Calculated properties

According to r2SCAN, LaPdAuAg [No. 160] has an electronic DOS in a window of about ±0.4 eV centered on the Fermi energy of 0.388 states/eV per atom.
According to PBEsol, a neutral Ti vacancy (site 3 of 3) in ZrTi3Fe4 [P4/mmm] (32-atom cell) (remark: doubtful) has an electronic DOS in a window of about ±0.4 eV centered on the Fermi energy of 0.631 states/eV per atom.
At the HISS level, a vanadium-for-Mo substitution (next to 4 Mo and 4 Nb) in Nb7Mo5 [No. 65] (1 out of 10) shows an electronic DOS in a window of about ±0.4 eV centered on the Fermi energy of 0.736 states/eV per atom.
According to OFR2, Sr2Ag3AlSn4 [No. 115] (remark: doubtful) has an electronic DOS in a window of about ±0.4 eV centered on the Fermi energy of 0.264 states/eV per atom.
According to PBEsol, an In-for-Zn substitution (next to 6 Pd and 8 Zn) in Pd2Zn3 [No. 166] (1 out of 21) has an electronic DOS in a window of about ±0.4 eV centered on the Fermi energy of 0.228 states/eV per atom.
According to r2SCAN, Pt2Te3 [C2/m] has an electronic DOS in a window of about ±0.4 eV centered on the Fermi energy of 0.308 states/eV per atom.
According to r2SCAN, a neutral Sr antisite on the Ca site in Sr2Ca6IrPd [No. 225] (cell size N_atoms = 40) has an electronic DOS in a window of about ±0.4 eV centered on the Fermi energy of 0.689 states/eV per atom.
At the HSE06 level, a N-for-O substitution in Y3ScO [No. 166] (1 out of 7) shows an electronic DOS in a window of about ±0.4 eV centered on the Fermi energy of 1.008 states/eV per atom.
According to HSE06, PtTe [P63/mmc] has an electronic DOS in a window of about ±0.4 eV centered on the Fermi energy of 0.455 states/eV per atom.
According to optB88-vdW, I substituting for Se (site 2 of 5) in Hf5S3Se5Te2 [P3m1] (1 in 15) has an electronic DOS in a window of about ±0.4 eV centered on the Fermi energy of 0.238 states/eV per atom.
At the SOGGA level, a Pd-for-Cu substitution (6-fold site) in CuFeSb [No. 166] (1 out of 8) shows an electronic DOS in a window of about ±0.4 eV centered on the Fermi energy of 0.817 states/eV per atom, a spin polarisation in the vicinity of the Fermi level of -41.36 %, a net spin magnetization integrated over the cell of 13.78 Bohr magnetons and a largest local spin magnetic moment μ_spin of 1.999 Bohr magnetons.
At the HSE06 level, a neutral Ge antisite on the Fe site (site 2 of 2) in Fe6GaGe [No. 187] (cell size N_atoms = 24) shows an electronic DOS in a window of about ±0.4 eV centered on the Fermi energy of 0.328 states/eV per atom, a spin polarisation in the vicinity of the Fermi level of -28.00 %, a net spin magnetization integrated over the cell of 47.23 Bohr magnetons and a largest local spin magnetic moment μ_spin of 2.982 Bohr magnetons.
At the GFN1-xTB (tight binding) level, Nb4NiPdS8 [No. 2] shows an electronic DOS in a window of about ±0.4 eV centered on the Fermi energy of 0.964 states/eV per atom and an excess enthalpy over a mechanical mixture of C2/m Nb2PdS4 and C2/m Nb2NiS4 of 0.293 meV atom⁻¹.
According to PBEsol, ScHf5C6 [C2/m] has an electronic DOS in a window of about ±0.4 eV centered on the Fermi energy of 0.223 states/eV per atom.
At the r²SCAN+rVV10 level, Mo6Ni7 [No. 166] shows an electronic DOS in a window of about ±0.4 eV centered on the Fermi energy of 1.122 states/eV per atom.
According to PBEsol, BaPd3Ga2 [No. 191] has an electronic DOS in a window of about ±0.4 eV centered on the Fermi energy of 0.312 states/eV per atom.
At the r2SCAN level, La2NiCuSi4 [Amm2] shows an electronic DOS in a window of about ±0.4 eV centered on the Fermi energy of 0.299 states/eV per atom.
At the PBEsol level, SrPd3Ga [No. 129] shows an electronic DOS in a window of about ±0.4 eV centered on the Fermi energy of 0.368 states/eV per atom.
According to HSE06, B8 AlAs has an electronic DOS in a window of about ±0.4 eV centered on the Fermi energy of 0.158 states/eV per atom.
At the vdW-DF-cx level, Ti3AlC [No. 12] shows an electronic DOS in a window of about ±0.4 eV centered on the Fermi energy of 0.683 states/eV per atom.
According to rVV10, a neutral S-site vacancy (site 2 of 3) in NbWS3Te [No. 6] (cell size N_atoms = 36) has an electronic DOS in a window of about ±0.4 eV centered on the Fermi energy of 0.464 states/eV per atom.
At the r2SCAN level, a neutral Nb-site vacancy in NbVP [No. 157] (cell size N_atoms = 27) shows an electronic DOS in a window of about ±0.4 eV centered on the Fermi energy of 0.755 states/eV per atom.
At the AM05 level, a Cu-for-Zn substitution in Ba2IrZnN [No. 123] (doped with 25% copper) shows an electronic DOS in a window of about ±0.4 eV centered on the Fermi energy of 0.503 states/eV per atom.
According to LDA, IrAl3 [No. 194] has an electronic DOS in a window of about ±0.4 eV centered on the Fermi energy of 0.229 states/eV per atom.
At the rev-vdW-DF2 level, Mo2TiSe3Te3 [No. 8] shows an electronic DOS in a window of about ±0.4 eV centered on the Fermi energy of 0.390 states/eV per atom.
At the HISS level, PdAu2Zn5 [No. 12] shows an electronic DOS in a window of about ±0.4 eV centered on the Fermi energy of 0.188 states/eV per atom.
According to PBEsol, Ti10VSb5 [C2] has an electronic DOS in a window of about ±0.4 eV centered on the Fermi energy of 1.003 states/eV per atom.
At the HSE06 level, cubic Laves phase LaAl2 shows an electronic DOS in a window of about ±0.4 eV centered on the Fermi energy of 0.446 states/eV per atom.
At the vdW-DF-cx level, Nb2W2Se7Te [P1] shows an electronic DOS in a window of about ±0.4 eV centered on the Fermi energy of 0.514 states/eV per atom.
According to LDA, B substituting for C in Ti6C2O [P42/mnm] (25% B) has an electronic DOS in a window of about ±0.4 eV centered on the Fermi energy of 0.636 states/eV per atom.
According to r²SCAN+rVV10, a neutral Ni antisite on the vanadium site in VNiGa [No. 107] (cell size N_atoms = 27) has an electronic DOS in a window of about ±0.4 eV centered on the Fermi energy of 0.757 states/eV per atom.
According to r²SCAN+SOC, Pd6S [No. 163] has an electronic DOS in a window of about ±0.4 eV centered on the Fermi energy of 0.589 states/eV per atom.